Calculations on N on O's site next to Si on Y's site in cubic Y2O3 [Ia-3] (charge 0, C1 symmetry) with RPBE at r²SCAN's lattice yield a nitrogen–silicon bond distance in the defect center of 1.749 Å and an interatomic distance d_Si–O from the defect Si, averaged over 3 adjacent O atoms of 1.738 Å.